{"formula": "P6422 TaSi2(0001) on Fm-3m Al(111)", "xc": "r²SCAN+rVV10", "work per unit area to separate the interface into two free surfaces [J/m²]": 3.40, "shortest film–substrate distance [Å]": 2.69, "contact potential difference (CPD) [eV]": 0.240}
{"formula": "Ru(0001)/ZrO₂(001) (baddeleyite type) interface", "xc": "r²SCAN+rVV10", "remark": "this method failed a lab check: a work of adhesion's change between two substrates", "reversible work per unit area to separate the interface into two free surfaces [J/m²]": 1.67, "work of adhesion Wad (at most 2γ_metal) [J/m²]": 1.67, "equilibrium contact angle [deg]": 119}
{"formula": "hexagonal K₃P(101̄0) on an orthorhombic Ta₃N₅(110) substrate", "xc": "r²SCAN+rVV10", "work per unit area to separate the interface into two free surfaces [J/m²]": 0.862, "shortest film–substrate distance [Å]": 2.57, "interfacial dipole [eV]": -2.32}
{"formula": "trigonal SnSe₂(0001) on a cubic PbSe(111) substrate", "xc": "r²SCAN+rVV10", "work per unit area to separate the interface into two free surfaces [J/m²]": 0.256, "shortest film–substrate distance [Å]": 3.18, "interfacial dipole [eV]": 0.991}